{"formula": "underdense amorphous InGaZnO4 of density 5.53 g/cm³", "case": "Ga atom (bonded to 4 O at 1.81 to 1.90 Å), melt-quench model no. 6, without defects", "xc": "HSE06 on r²SCAN geometries", "remark": "such values missed their lab check; a learned potential made the glass; the sign means little, as η is near 1", "C_Q(⁷¹Ga) [MHz]": 21.0}